DFT results

atomic oxygen on the Pt monolayer supported on Au(111) at a strain of +2%
functional: the mean of r²SCAN and BEEF-vdW
O chemisorption energy at 1/4 ML: -1.73 eV
O adsorption energy (θ = 1/4 → 1/2 ML): -1.19 eV
ΔE_ads(O, 1/2 → 1 ML): 0.1 eV
ΔΦ at 1/4 ML: -0.02 eV
perpendicular O vibrational frequency at 1/4 ML: 348 1/cm
energy change on swapping the surface and subsurface layers under oxygen: 0.40 eV atom⁻¹

oxygen adsorbed on +2%-strained Au(111) with a subsurface Ag layer
functional: the mean of r²SCAN and BEEF-vdW
O chemisorption energy at 1/4 ML: -0.18 eV
perpendicular O vibrational frequency at 1/4 ML: 324 1/cm
energy change on swapping the surface and subsurface layers under oxygen: -0.001 eV atom⁻¹

oxygen adsorbed on +1%-strained Ir(111) with a subsurface Ru layer
functional: r²SCAN (VASP, free layers: 2, k points: 12, layers: 4, spin orbit: True)
O chemisorption energy at 1/4 ML: -1.64 eV
perpendicular O vibrational frequency at 1/4 ML: 511 1/cm

chemisorbed O on 1 ML V/Mo(110)
functional: RPA (VASP, free layers: 2, layers: 4)
O chemisorption energy at 1/4 ML: -5.20 eV